Calculated properties

Pd4Ge [Cmmm] by DFT-r2SCAN -> lattice constant a 4.021 Å, lattice constant b 9.996 Å, lattice constant c 3.930 Å
FeCuBr3I [P1], S dopant on a Br site (site 2 of 3), substituted fraction x = 1/12 by DFT-r2SCAN -> lattice constant a 5.819 Å, lattice constant b 5.892 Å, lattice constant c 6.777 Å, mean distance from the doped site to its 2 nearest neighbours 2.144 Å, change in volume per atom -1.525 %
MoZrSeTe3 [P3m1], P dopant on a Te site (site 3 of 3), substituted fraction x = 1/12 by r2SCAN+rVV10 -> lattice constant a 3.671 Å, lattice constant c 13.54 Å, mean distance from the doped site to its 3 nearest neighbours 2.557 Å, change in volume per atom -2.493 %
AlCdSbSe [R3m], Bi dopant on a Sb site, substituted fraction x = 1/16 by DFT-r2SCAN -> lattice constant a 4.355 Å, lattice constant c 21.26 Å, mean distance from the doped site to its 4 nearest neighbours 2.742 Å, change in volume per atom 0.300 %
CuNb2 [P4/nmm] by DFT-r2SCAN -> lattice constant a 3.266 Å, lattice constant c 9.038 Å, density 8.592 g/cm³, mean distance to the nearest neighbour 2.699 Å, shortest distance between two atoms 2.614 Å
YCoAl5 [P4/mmm] by DFT-r2SCAN -> lattice constant a 4.181 Å, lattice constant c 6.834 Å
Cu2MgSiSSe3 [Cm], Te dopant on a S site, substituted fraction x = 1/4 by DFT-r2SCAN -> lattice constant a 7.988 Å, lattice constant b 7.996 Å, lattice constant c 6.708 Å, mean distance from the doped site to its 4 nearest neighbours 2.573 Å, change in volume per atom 2.647 %
NaCaVO4 [Cmcm], Zr substituting for V, 1 in 4 by DFT-r2SCAN -> lattice constant a 5.931 Å, lattice constant b 9.444 Å, lattice constant c 7.149 Å, mean distance from the doped site to its 4 nearest neighbours 1.951 Å, change in volume per atom 3.340 %
Zn2MgTe3 [Cc] by DFT-r2SCAN -> lattice constant a 7.630 Å, lattice constant b 13.25 Å, lattice constant c 7.612 Å
ZnCo2Ti3 [P4/mmm] by DFT-r2SCAN -> lattice constant a 3.011 Å, lattice constant c 9.021 Å, density 6.635 g/cm³, mean distance to the nearest neighbour 2.583 Å, mean distance from Co to its 8 nearest neighbours 2.564 Å
CaBa3 [C2/m] by DFT-PBEsol -> lattice constant a 8.411 Å, lattice constant b 8.411 Å, lattice constant c 12.87 Å
ZnAg4Mg5 [P4/mmm] by DFT-r2SCAN -> lattice constant a 3.337 Å, lattice constant c 16.08 Å, density 5.735 g/cm³, mean distance to the nearest neighbour 2.851 Å, shortest distance between two atoms 2.845 Å